PBEsol ΔSCF on r2SCAN+rVV10 geometries predicts that a surface Ru atom (bonded to H, 6 Al and 4 Ru, and to 2 C of the adsorbate; 0.2 Å above the adsorbate-free surface's top heavy atom) beside intact adsorbed acetylacetone (enol) on bare RuAl(110) (coverage 1.00 per nm²) (remark: its lab check passed, but had no case like this) has a ΔBE(Ru 3d5/2) vs. the substrate peak of 0.24 eV.